gaseous B(CF3), name: (trifluoromethyl)boron by ωB97M-V//ωB97X-D3(BJ) → B 2s AO contribution to the ionized MO (vertical ionization) 41 %, B 2p AO contribution to the ionized MO (vertical ionization) 36 %, F 2p AO contribution to the ionized MO (vertical ionization) 8 %, C 2p AO contribution to the ionized MO (vertical ionization) 5 %, proportion of the orbital vacated on vertical ionisation lying outside the occupied shells of the free atoms 7 %, RMS radius of the orbital vacated by vertical ionization 1.4 Å
gaseous B(OMe)2, name: dimethoxoboron by ωB97M-V//ωB97X-D3(BJ) → B 2s AO contribution to the ionized MO (vertical ionization) 35 %, B 2p AO contribution to the ionized MO (vertical ionization) 32 %, O 2p AO contribution to the ionized MO (vertical ionization) 21 %, proportion of the orbital vacated on vertical ionisation lying outside the occupied shells of the free atoms 10 %, RMS radius of the orbital vacated by vertical ionization 1.4 Å
gaseous B(OH), name: hydroxoboron by ωB97M-V//ωB97X-D3(BJ) → B 2s AO contribution to the ionized MO (vertical ionization) 69 %, B 2p AO contribution to the ionized MO (vertical ionization) 20 %, RMS radius of the orbital vacated by vertical ionization 1.2 Å
gaseous BCl(OH2), name: aquachloroboron by ωB97M-V//ωB97X-D3(BJ) → B 2s AO contribution to the ionized MO (vertical ionization) 58 %, B 2p AO contribution to the ionized MO (vertical ionization) 21 %, Cl 3p AO contribution to the ionized MO (vertical ionization) 10 %, O 2p AO contribution to the ionized MO (vertical ionization) 6 %, proportion of the orbital vacated on vertical ionisation lying outside the occupied shells of the free atoms 4 %, RMS radius of the orbital vacated by vertical ionization 1.5 Å